First-principles data

Within rev-vdW-DF2, WF6 adsorbed on Si-terminated tetragonal WSi2(112) precovered with 14.5 F per nm² (1.24 nm² cell) (remark: this method missed its lab check on clean surfaces; the surface itself rearranges; the layer rearranges into a lower form than its reference; may include a further rebuilding of the surface; it binds differently on the clean surface) is found to have a shift in adsorption energy vs. the clean surface (positive if weaker) of 0.59 eV. An O atom (neighbours Zn at 1.95 Å (which has 4 O), Zn at 2.04 Å (4 O), In at 2.13 Å (5 O), In at 2.39 Å (3 O); 3.52 Å from the defect) at an O vacancy holding one H (charge -1; as H on metal; the missing O was bonded to 2 In and 2 Zn; nearest metals Zn at 1.9 Å, In at 2.1 Å, Zn at 2.4 Å, In at 2.5 Å and Zn at 2.9 Å) in In-Zn-O in the amorphous phase (In:Zn at. ratio 1:2) was studied in HSE06 ΔSCF on r2SCAN geometries (remark: not checked against measurements; a learned potential made the glass; it may ionize in a larger cell; metals trap two of the electrons, and in HSE06 such forms are almost never as stable as charge +1; includes a lasting rearrangement of the glass; without the cell's charged background, about 0.2 eV higher per unit of positive charge), where its O 1s BE shift vs. mean O BE of the defect-free film equals -0.25 eV. Within HSE06-D3(BJ) on r2SCAN+rVV10 geometries, a bilayer of MoSiGeN4 (N-Ge-N-Mo-N-Si-N from the bottom) on MoSiGeN4 (N-Si-N-Mo-N-Ge-N from the bottom) midway between AbBcBbA BcCaCcB and AbBcBbA CaAbAaC stacking (sites lettered from the bottom, anions in capitals) (remark: not checked against measurements; sensitive to the layer spacing, which this method didn't relax) is found to have an energy difference from the AbBcBbA BcCaCcB stacking of 18.69 meV per unit cell. Within TASK, a Ga vacancy decorated with H near the interface of a SiO$_2$ overlayer on the polar faces of GaN (3.3 Å into the GaN from interface 1, the Ga face, (0001), of GaN against SiO2) (remark: one site in one model; one charge is only metastable; a broken-symmetry spin state; the same calculation in HSE06 missed its lab check) is found to have a +1/0 trap level above the GaN valence band edge of -0.12 eV. Rh2Si (Pnma) (Co2Si-type structure, axes b < a < c, in tension along [100], other stresses relaxed) was studied in RPBE (remark: not checked against measurements), where its engineering tensile strain at peak stress equals 20 %. A defect pair of substitutional zirconium on the silicon site and the oxygen self-interstitial (Zr$_{Si}$–O$_{i}$) in α-quartz SiO$_2$ (net spin 1 μB at charge -1 and 0 μB at charge -2, in a metastable form at charge -2) was studied in HISS (remark: one vibration describes it poorly; such values missed their lab check), where its mean number of phonons emitted (Huang–Rhys factor) on relaxing in charge state -1 from the charge -2 geometry equals 49, its effective phonon frequency ħΩ for charge state -1 in the -1/-2 configuration coordinate diagram equals 44 meV, its mean number of phonons emitted (Huang–Rhys factor) on relaxing in charge state -2 from the charge -1 geometry equals 41 and its effective phonon frequency ħΩ for charge state -2 in the -1/-2 configuration coordinate diagram equals 56 meV. The band of the Si-H stretch of SiH bonded to Ge and two Si (one mode per cell) beside the reacting site before the step SiH4(g) → SiH3* + H* (at two bonded surface atoms (bare Ge and bare Ge)) on otherwise H-covered Si(110) (1.3 nm² cell) was studied in r2SCAN+rVV10 (remark: not checked against measurements), where its infrared intensity per cell for polarization perpendicular to the surface equals 10 km/mol. Within LAK on r2SCAN geometries, the 4H polytype of SiC (P6₃mc) in which oxygen occupies 1.56% of the silicon sites (7.6×10²⁰ dopants per cm³) (periodic array of neutral dopants, site beside 4 C (hexagonal), at the undoped r2SCAN lattice, site symmetry m, no spin-orbit coupling) (remark: not checked against measurements; another form is close in energy, and other methods may prefer it) is found to have a change in energy on doping of the lowest minority-spin level arising from the splitting of the conduction band edge of -0.013 eV, a minority-spin CB edge spectral weight in the lowest split component of 26 %, a doping-induced shift of the second-lowest level of the split conduction band edge (minority spin) of 0.076 eV and a spectral weight of the next-to-lowest minority-spin level formed by the splitting of the bottom of the conduction band of 54 %. The recoil ejection of HfBr2 from the surface of HfO$_2$($\bar{1}$11) (monoclinic), bare then modified, O ⟶ 2 Br at 3.1 nm⁻² (kick along the outward normal to the group HfBr2 as a whole with ligands that it shared with its neighbours, which has 4 Hf-O and 3 Br-Hf bonds to the surface and whose Hf lies 2.50 Å below the highest atom, 1.31 nm² cell at 0 K) was studied in DFT (r2SCAN), where its mean length of its Hf-O bonds to the surface before the kick equals 2.02 Å, its mean length of its Br-Hf bonds to the surface before the kick equals 2.82 Å, its mean hafnium-bromine bond length within the group before the kick equals 2.79 Å, its Q$_{Bader}$(group) before recoil equals 1.25 e, its Bader charge on the kicked Hf atom before the kick equals 2.50 e and its mean Bader charge ⟨q_Hf⟩ of its bonding partners before the recoil equals 2.55 e. Within DFT (r2SCAN), an O atom (bonded to 1 In and 3 Zn; to 1 In and 2 Zn without the defect; 3.31 Å from the defect) at interstitial H (charge -1; as a hydroxyl; nearest metals Zn at 2.5 Å, Zn at 2.6 Å, Zn at 2.7 Å, Zn at 2.7 Å and Zn at 2.8 Å) in In-Zn-O in the amorphous phase (In:Zn at. ratio 1:3) (remark: such values missed their lab check; a learned potential made the glass; it may ionize in a larger cell; metals trap two of the electrons, and in HSE06 such forms are almost never as stable as charge +1; includes a lasting rearrangement of the glass) is found to have a ¹⁷O NMR quadrupolar coupling parameter C_Q of -2.90 MHz and an EFG asymmetry parameter η of 0.88. Within RPBE//rev-vdW-DF2, the reaction SiCl3CH3* → SiCl2CH3* + Cl* on Ni/Si-terminated NiSi(010) (axes b < a < c) (remark: the reactant is unbound in this method, so this means little) is found to have an activation energy from the adsorbed reactant of 1.21 eV. Within r2SCAN ΔSCF on r2SCAN+rVV10 geometries, a surface Ru atom (bonded to 9 Ru, and to Cl and Si of the adsorbate; 1.2 Å below the adsorbate-free surface's top heavy atom) beside the adsorbed product of the step Si2Cl6 → SiCl3* + SiCl3* (SiCl3 = trichlorosilyl) on Ru(0001)-(2×2) with 0.25 ML of O in hcp sites (coverage 0.99 per nm²) (remark: its lab check passed, but had no case like this; the product may have lower forms) is found to have a binding energy of the Ru 3d5/2 photoemission line (zero at the Fermi level, calibrated using one measured line) of 279.77 eV, a Ru 3d5/2 chemical shift referenced to the substrate's own Ru 3d5/2 line of -0.23 eV, a Ru 3d5/2 BE shift from the substrate line (initial-state part only) of -0.18 eV and a final-state component of the Ru 3d5/2 CLS (referenced to the substrate line) of -0.05 eV. cubic zinc-blende GaN with 12.5% of the cations substituted by Be and 12.5% by Sn (stress-free, one quasi-random Ga36Be6Sn6N48 cell) was studied in r2SCAN+rVV10, where its effective coordination number around Ga equals 4.0, its d$_{mean}$(Ga), bond length equals 1.946 Å, its effective coordination number around Sn equals 4.0, its d$_{mean}$(Sn), bond length equals 2.049 Å, its effective coordination number around Be equals 3.9 and its d$_{mean}$(Be), bond length equals 1.814 Å. the dissociation of adsorbed CH$_3$CH$_2$CH$_2$ into adsorbed CH$_3$CH$_2$CH and H on Ir(100) was studied in harmonic transition-state theory on rev-vdW-DF2 (remark: this method missed its lab check on barriers), where its log10(k$_1$/s⁻¹), forward step, T = 200 °C equals 12.6, its log10(k$_1$/s⁻¹), forward step, T = 300 °C equals 12.7, its log10(k$_1$/s⁻¹), forward step, T = 400 °C equals 12.7 and its common logarithm of the rate constant of the back reaction in s⁻¹ per site, at 300 °C and unit coverages equals 7.6. An O atom (bonded to 2 Ga and 1 Zn; 2.90 Å from the defect) at an O vacancy holding two H (charge +2; as one H on metal and a hydroxyl; the missing O was bonded to 2 Ga and 1 Zn; nearest metals Ga at 1.7 Å, Zn at 2.0 Å, Ga at 2.5 Å, Zn at 2.9 Å and Ga at 3.1 Å) in Ga-Zn-O in the amorphous phase (Ga:Zn at. ratio 2:1) was studied in LAK on r2SCAN geometries (remark: such values missed their lab check; a learned potential made the glass; includes a lasting rearrangement of the glass), where its ¹⁷O NMR quadrupolar coupling parameter C_Q equals 5.46 MHz. A gain peak (mostly the O-H stretch of weakly hydrogen-bonded OH bonded to two Zr) in the infrared difference spectrum (after less before, reacting groups only, field normal to the surface, 20 cm-1 line width) of the step O-H* + MoO2Cl2 → O-MoO2Cl* + HCl on hydroxylated m-ZrO$_2$(001) with 7.5 bridging OH/nm² (1.1 nm² cell) was studied in r2SCAN+rVV10 (remark: not checked against measurements; the product may have lower forms), where its IR intensity gain per cell, expressed as a single line of equal peak height equals 36 km/mol. Within RPBE, F diffusion along the coherent interface of Ir(111) with Ru(0001) (matched at 1:1 surface cells, rotated by 0°, Ru strained by 0.5% and 0.5%) (remark: the same calculation in r2SCAN missed its lab check; an idealized interface) is found to have a substitutional F energy relative to the most stable F site there of 0.00 eV, an E(F_Ir + V_Ir pair) − E(most stable F state there) of 0.50 eV and an energy penalty for interstitial occupancy by F relative to its most stable state there of 2.02 eV. Within transition-state theory on r2SCAN+rVV10, the reaction CH2* → CH* + H* (decomposition of an adsorbed fragment; the group's H moves to a surface Ge atom that is two bonds from its site) bridging the two atoms of one dimer (Ge and Ge) on otherwise unpassivated Ge(001)-(2×1) (2.56 nm² cell) (remark: this method missed its lab check on barriers; other bonds change too; the surface rearranged as it relaxed) is found to have a log10 of the rate coefficient in s⁻¹ for crossing the barrier from the path's starting point at 300 °C of -7.7, a log10 of the rate coefficient in s⁻¹ for crossing the barrier from the path's starting point at 400 °C of -4.6 and a log10 of the rate coefficient in s⁻¹ for crossing the barrier from the path's starting point at 500 °C of -2.3. Within r2SCAN+rVV10, the etch step CHF3(g) → CF2 (near the surface, with no covalent bond to it) + F (on 1 Al) + H (on 1 O) (CHF3 breaking its C-F bond) on pristine amorphous Al$_2$O$_3$ (1.11 nm² cell) (remark: one patch of a glass that a learned potential made; charges from the smooth valence density) is found to have a Σq_Bader (gas-derived atoms, products adsorbed) of -0.15 e. Within DFT (r2SCAN), an O atom (neighbours Ga at 1.83 Å (which has 4 O), Ga at 1.88 Å (4 O), Ga at 1.99 Å (6 O); 2.36 Å from the defect) at interstitial H (charge -1; as H on metal; nearest metals Zn at 1.6 Å, Ga at 1.7 Å, Ga at 3.0 Å, Ga at 3.1 Å and Ga at 3.6 Å) in Ga-Zn-O in the amorphous phase (Ga:Zn at. ratio 5:1) (remark: such values missed their lab check; a learned potential made the glass; usually not the lowest form at this charge) is found to have a ¹⁷O NMR quadrupolar coupling parameter C_Q of 6.38 MHz and an EFG asymmetry parameter η of 0.49. Within r2SCAN+rVV10//rev-vdW-DF2, the Langmuir–Hinshelwood step H$_2$O* + Br* → HBr* + OH* on the (321) surface of Mo precovered with 6.3 Br per nm² (1.11 nm² cell) (remark: not checked against measurements) is found to have a ΔE of reaction with adsorbates at infinite separation of 0.76 eV. Within r2SCAN ΔSCF on HSE06 geometries, an N atom (bonded to 1 C at 1.55 Å and 2 Si at 1.78 to 1.80 Å; bonded to the added C; 0.9 Å into the 4H-SiC from the interface) at C on Si's site (charge 0; 0.9 Å into the 4H-SiC from the interface) in a stack of model of the nitrided SiO$_2$–4H-SiC(11$\bar{2}$0) interface (remark: atoms' shifts narrowly missed their lab check; one small model of the interface) is found to have a N 1s binding energy shift with respect to the same atom without the defect of 0.33 eV. An O atom (neighbours Ga at 1.84 Å (which has 5 O), Ga at 1.85 Å (5 O), In at 2.17 Å (6 O)) in amorphous In-Ga oxide (In:Ga = 1:2) (defect-free, quenched sample 6, 1 eV broadening, energy scale calibrated to ZnO's measured peak) was studied in r2SCAN with a full core hole (remark: not checked against measurements; a learned potential made the glass), where its X-ray absorption cross-section σ at O K-edge peak 1 of 4 equals 0.97 Mb, its X-ray absorption cross-section σ at the 2nd of 4 O K-edge peaks equals 0.88 Mb, its absolute height of the 3rd of 4 oxygen K-edge absorption peaks equals 0.84 Mb and its peak absorption cross section σ$_{peak}$ at the oxygen K edge (4th peak out of 4) equals 0.38 Mb. Within HSE06-D3(BJ)//r2SCAN+rVV10 with a CCSD(T) cluster correction, the reaction SiH3(g) + H* → SiH4(g) (abstraction by a radical) at a surface C atom on H-passivated diamond(110) (1.07 nm² cell) (remark: not checked against measurements) is found to have a pre-reaction adsorption energy, negative when bound of -0.26 eV, an E(separated products) − E(separated reactants) of 0.31 eV, a reaction energy from separated reactants to adsorbed products, before desorption of 0.03 eV and a desorption energy E$_{des}$ (gaseous product) of 0.29 eV. Ag on Mg's site in MgO (Fm-3m) (net spin 1 μB at charge 0 and 0 μB at charge -1) was studied in DD-r2SCAN (remark: such barriers missed their lab check, and real ones can be far lower), where its classical thermal barrier for electron capture from the 1D configuration-coordinate model, starting charge state 0 equals 1.98 eV, its Marcus barrier height for electron trapping at the defect with charge 0 equals 2.31 eV and its Marcus-theory energy barrier to hole capture, initial charge -1 equals 0.91 eV. Within ωB97M-V/C-PCM//B3LYP-D4 with no outer waters, the complexation of aqueous Sn(C$_3$H$_2$O$_4$)(OH)$_2$(H$_2$O)$_2$ by C$_3$H$_4$O$_4$ to form Sn(C$_3$H$_2$O$_4$)$_2$(H$_2$O)$_2$ plus 2 H$_2$O (ligand, in any protonation state: malonate) (remark: not checked against measurements, and ωB97M-V/SMD's mean absolute error on binding constants is 9.3 log units) is found to have a log10 equilibrium constant (25 °C) of -1.0. Within r2SCAN+rVV10 on rev-vdW-DF2 geometries, an ordered monolayer of the carboxylic acid C7H6O2 (R-COOH → RCOO* + ½ H2, R = phenyl) on bare Pd(111) surface (4.36 molecules per nm², 2 per cell) (remark: this kind of calculation missed its lab check; r2SCAN+rVV10's magnetism here may be an artefact; such changes were mostly too negative) is found to have a Φ$_{coated}$ − Φ$_{uncoated}$ of -1.50 eV. Within HISS, a near-interfacial V_Si center in a Si$_4$O$_5$N$_2$-on-Si(001) stack (1.0 Å into the Si from interface 1, at a site bonded to 1 O + 3 Si) (remark: one site in one model; its rebonding leaves an atom further out short of a bond; the same calculation in HSE06 missed its lab check) is found to have an effective correlation energy U for defect charge q = +1 of 0.92 eV. Within DFT (r2SCAN), a defect pair of substitutional zirconium on the lanthanum site and a lanthanum-site vacancy (Zr$_{La}$–V$_{La}$) in hexagonal La$_2$O$_3$ (charge -2) (remark: such values missed their lab check, which had only other elements) is found to have a La 3d E$_B$(defective) − E$_B$(pristine) in the initial-state picture for an atom 3.2 Å from the defect centre of -0.09 eV, a La 3d E$_B$(defective) − E$_B$(pristine) in the initial-state picture for an atom 4.4 Å from the defect centre of -0.39 eV, a La 3d E$_B$(defective) − E$_B$(pristine) in the initial-state picture for an atom 5.0 Å from the defect centre of 0.12 eV, a La 3d E$_B$(defective) − E$_B$(pristine) in the initial-state picture for an atom 5.9 Å from the defect centre of -0.44 eV and a La 3d E$_B$(defective) − E$_B$(pristine) in the initial-state picture for an atom 7.0 Å from the defect centre of -0.40 eV. Within RPBE//rev-vdW-DF2, the reaction Hf(NH3)Cp2Cl* → Hf(NH3)Cp2* + Cl* on Hf/N-terminated HfN(100) is found to have an activation energy from the adsorbed reactant of 0.65 eV. a freestanding ZrO$_2$ membrane with (101) faces and 6 cation layers, derived from the tetragonal P42/nmc polymorph (indexed on a 3.6 × 3.6 × 5.2 Å cell, bare, doped with 1 Y for Zr and 1 interstitial H per 45 Å² cell, dopants in the second cation layer) was studied in r2SCAN on r2SCAN+rVV10 geometries (remark: not checked against measurements), where its Y solution energy with bixbyite Y$_2$O$_3$ and H$_2$O as sources and monoclinic ZrO$_2$ as sink equals -0.114 eV per Y and its E$_{vac}$ offset change vs. undoped film (dopant-side face − far face) equals 0.32 eV. Within rev-vdW-DF2 with spin-orbit coupling, a bilayer of ZrSSe (Se-Zr-S from the bottom) on HfSe2 in AbC BcA stacking (sites lettered from the bottom, anions in capitals, strained to a common lattice) (remark: not checked against measurements; rough, as the gap is nearly or fully closed) is found to have an E$_v$(Γ) vs. top-surface vacuum level of -5.431 eV, a layer-projected weight of the valence band maximum (VBM) on layer 1 from the bottom of 99 %, a layer-projected weight of the valence band maximum (VBM) on layer 2 from the bottom of 1 %, a CBM at M vs. vacuum (top surface) of -5.355 eV, a contribution of layer 1 from the bottom to the conduction band minimum of 15 % and a contribution of layer 2 from the bottom to the conduction band minimum of 85 %.